Calculated properties

compound, symmetry, functional, result
hexagonal Ti3Co2In3, "P-62m, #189", r²SCAN, ε2^inter(0.5 eV) 57; ε2^inter(0.75 eV) 34; ε2^inter(1 eV) 27; ε2^inter(1.25 eV) 32; ε2^inter(1.5 eV) 34; ε2^inter(2 eV) 24
monoclinic La2PdPt, "P2_1/m, #11", r²SCAN, ε2^inter(3 eV) 12; ε2^inter(5 eV) 8.5